Computed values

When hexagonal InGaO3 (uniaxial strain ∥ [11-20]: -2.25%, transverse dimensions constant) is calculated with LDA, the strain energy per atom is 5.334 meV/atom and the axial stress under uniaxial loading (tensile positive) is -6.802 GPa.
When cubic Au3NbTe4 (P-43m, no. 215) (biaxially strained by -2% in the (110) plane) is calculated with r2SCAN, the strain energy per atom is 4.783 meV/atom and the mean in-plane stress σ_∥ (positive = tensile) is -1.263 GPa.